Formula & Symmetry & System & Theory & Result & expt. \\
\hline
V₅O₄F₂ & No. 164 & - & r2SCAN+rVV10 & mass per unit volume 5.26 g/cm³; E_coh 5.89 eV per atom & - \\
RbKMnAl₄O₉ & No. 8 & - & r2SCAN+U & mass per unit volume 3.80 g/cm³; energy above the convex hull of competing phases 4 meV atom⁻¹ & - \\
BaNi2Sb2 & P4/nmm & - & DFT-r2SCAN & mass per unit volume 7.53 g/cm³; E_coh 3.85 eV per atom; density of states at the Fermi level 0.661 per eV per atom & - \\
LiCo₂F₇ & No. 15 & - & r2SCAN+U & mass per unit volume 3.95 g/cm³; energy above the convex hull of competing phases 13 meV atom⁻¹ & - \\
Cs₂NaUCl₆ & No. 225 & - & r2SCAN+rVV10 & mass per unit volume 3.85 g/cm³; energy above the convex hull of competing phases -27 meV atom⁻¹; E_coh 3.99 eV per atom & - \\
Fe₈Co₂Be₅Si₅ & No. 87 & - & DFT-r2SCAN & mass per unit volume 6.41 g/cm³; energy above the convex hull of competing phases 60 meV atom⁻¹; E_coh 4.69 eV per atom; density of states at the Fermi level 0.55 per eV per atom & - \\
GdAuPb & F-43m & - & DFT-r2SCAN & mass per unit volume 11.65 g/cm³; E_coh 4.21 eV per atom; density of states at the Fermi level 0.022 per eV per atom & - \\
Ca₃Bi₂Sb & No. 193 & - & DFT-r2SCAN & mass per unit volume 5.37 g/cm³; energy above the convex hull of competing phases 5 meV atom⁻¹; E_coh 3.22 eV per atom; density of states at the Fermi level 0.27 per eV per atom & - \\
Sc₅Fe₂Sb & No. 140 & - & DFT-PBE & mass per unit volume 4.61 g/cm³; energy above the convex hull of competing phases 46 meV atom⁻¹; E_coh 4.50 eV per atom; density of states at the Fermi level 0.84 per eV per atom & - \\
Pb₄SeS₃ & No. 166 & - & r2SCAN+rVV10 & mass per unit volume 7.75 g/cm³; energy above the convex hull of competing phases 4 meV atom⁻¹; E_coh 3.71 eV per atom & - \\
LiYSn & P63mc & - & DFT-PBE & mass per unit volume 5.10 g/cm³; energy above the convex hull of competing phases -71 meV atom⁻¹; E_coh 3.67 eV per atom; density of states at the Fermi level 0.23 per eV per atom & - \\
silica & No. 217 & - & DFT-PBE & mass per unit volume 1.72 g/cm³; energy above the convex hull of competing phases 6 meV atom⁻¹; E_coh 6.38 eV per atom & SiO2 (phase not stated): cohesive energy 6.24 eV per atom (atomization enthalpy at 298 K, from measured heats, thermochemical cycle); SiO2 (tridymite, orthorhombic): density 2.27 g/cm³ \\
U₅ON₃ & No. 11 & - & DFT-r2SCAN & mass per unit volume 15.39 g/cm³; E_coh 6.51 eV per atom; density of states at the Fermi level 1.03 per eV per atom & - \\
MnGa₂ & No. 123 & - & DFT-r2SCAN & mass per unit volume 6.72 g/cm³; energy above the convex hull of competing phases 25 meV atom⁻¹; E_coh 3.13 eV per atom; density of states at the Fermi level 0.39 per eV per atom & - \\
Cu₂CdSiS₄ & No. 31 & - & DFT-r2SCAN & mass per unit volume 4.30 g/cm³; energy above the convex hull of competing phases -17 meV atom⁻¹; E_coh 3.81 eV per atom & density 4.2621 g/cm³ (low-temperature, orthorhombic, X-ray density) \\
rubidium magnesium hydride & No. 194 & - & DFT-r2SCAN & mass per unit volume 2.55 g/cm³; energy above the convex hull of competing phases -9 meV atom⁻¹; E_coh 2.23 eV per atom & - \\
La₂CuCoO₆ & No. 148 & - & r2SCAN+rVV10 & mass per unit volume 7.26 g/cm³ & - \\
BaLa₂ThO₆ & No. 11 & - & DFT-r2SCAN & mass per unit volume 7.47 g/cm³; E_coh 6.86 eV per atom & - \\
KCuSe & No. 194 & - & r2SCAN+rVV10 & mass per unit volume 4.27 g/cm³; E_coh 3.39 eV per atom & - \\
LaAuAs₂ & No. 42 & - & DFT-r2SCAN & mass per unit volume 8.90 g/cm³; energy above the convex hull of competing phases 20 meV atom⁻¹; E_coh 4.19 eV per atom; density of states at the Fermi level 0.18 per eV per atom & - \\
Li₇N₂Cl & No. 160 & - & DFT-r2SCAN & mass per unit volume 1.64 g/cm³; energy above the convex hull of competing phases 53 meV atom⁻¹; E_coh 2.92 eV per atom & - \\
LaB3O6 & P21 & - & DFT-PBE & mass per unit volume 4.88 g/cm³; energy above the convex hull of competing phases 24 meV atom⁻¹; E_coh 6.91 eV per atom & LaB3O6 (C2/c): density 4.219 g/cm³ (single crystal, calculated from X-ray cell) \\
CaHg2 & Fd-3m & no spin & DFT-r2SCAN & mass per unit volume 9.65 g/cm³; density of states at the Fermi level 0.44 per eV per atom & - \\
GaGeBr₃ & No. 161 & - & vdW-DF-cx & mass per unit volume 4.09 g/cm³; energy above the convex hull of competing phases 100 meV atom⁻¹ & - \\
calcite (calcium carbonate) & - & - & DFT-PBE & mass per unit volume 2.62 g/cm³; energy above the convex hull of competing phases -230 meV atom⁻¹; E_coh 6.10 eV per atom & density 2.71 g/cm³ (trigonal (marble)), cohesive energy 2850 kJ/mol, or 5.908 eV per atom (standard enthalpy of atomization) \\
GaGe₂ & No. 141 & - & DFT-r2SCAN & mass per unit volume 5.15 g/cm³; energy above the convex hull of competing phases 81 meV atom⁻¹; E_coh 3.44 eV per atom; density of states at the Fermi level 0.29 per eV per atom & - \\
FeRhSn & No. 216 & - & DFT-PBE & mass per unit volume 8.31 g/cm³; energy above the convex hull of competing phases 236 meV atom⁻¹; E_coh 4.67 eV per atom; density of states at the Fermi level 0.26 per eV per atom & - \\
Cs₂NaMnF₆ & No. 139 & - & r2SCAN+U & mass per unit volume 4.57 g/cm³; energy above the convex hull of competing phases -5 meV atom⁻¹ & - \\
Mn₄SiTe₂ & No. 129 & - & r2SCAN+rVV10 & mass per unit volume 5.17 g/cm³; E_coh 3.75 eV per atom & - \\
TaOs2B & Pnma & - & DFT-PBE & mass per unit volume 18.24 g/cm³; energy above the convex hull of competing phases 97 meV atom⁻¹; E_coh 8.12 eV per atom; density of states at the Fermi level 0.59 per eV per atom & - \\
Ba₂TaO₃N & No. 63 & spin polarization neglected & DFT-PBE & mass per unit volume 7.41 g/cm³; E_coh 6.27 eV per atom & - \\
YFeCo₂Ni₂ & No. 65 & - & DFT-r2SCAN & mass per unit volume 7.59 g/cm³; E_coh 4.74 eV per atom; density of states at the Fermi level 0.907 per eV per atom & - \\